## CuTaO₃ (C2/m, no. 12), at 600 kelvin
r²SCAN results
lattice thermal conductivity along the a axis: 1.8 W/(m·K)
lattice contribution to the b-axis thermal conductivity: 1.4 W/(m·K)
lattice part of the thermal conductivity along c: 1.7 W/(m·K)

## Ba₃Al₁₀GeO₂₀ (C2/m, no. 12)
r²SCAN results
average frequency weighted by the Ba partial VDOS: 101 1/cm
average frequency weighted by the Al partial VDOS: 469 1/cm
average frequency weighted by the Ge partial VDOS: 297 1/cm
average frequency weighted by the O partial VDOS: 488 1/cm

## GeNb(PO₄)₃ (R3c, no. 161)
r²SCAN results
remark: has imaginary modes
high-frequency dielectric constant: 3.11
optical refractive index: 1.76
optical birefringence: 0.038
R (below Eg): 0.076
electronic polarizability: 22.2 Å³ per formula unit
highest longitudinal-optic (LO) polar mode frequency: 1278 1/cm

## Sr₂ScSbO₆ (C2/m, no. 12)
HSE results
high-frequency dielectric constant: 3.72
optical refractive index: 1.93
optical birefringence: 0.012
R (below Eg): 0.100
electronic polarizability: 14.8 Å³ per formula unit